We ran PBE+D3(BJ) on sulfur-site chlorine (Cl_{S}) (site 6 of 7) in Ge₅S₇Se₃ in P3m1 (3.57% Cl-doped) and found that its electronic DOS in a window of about ±0.4 eV centered on the Fermi energy is 0.197 states/eV per atom.
We ran r2SCAN on a neutral tin-on-copper antisite defect (Sn_{Cu}) in NiAs-type SnCu in P6₃/mmc (supercell of 32 atoms) (remark: doubtful) and found that its electronic DOS in a window of about ±0.4 eV centered on the Fermi energy is 0.314 states/eV per atom.
When nitrogen-site boron (B_{N}) (next to 2 Hf and 4 Zr) in HfZrN₂ in P4/mmm (site fraction 1/16) is calculated with r2SCAN, the electronic DOS in a window of about ±0.4 eV centered on the Fermi energy is 0.296 states/eV per atom.
When Nb₂CAs MAX phase in P6₃/mmc is calculated with SCAN, the electronic DOS in a window of about ±0.4 eV centered on the Fermi energy is 0.334 states/eV per atom.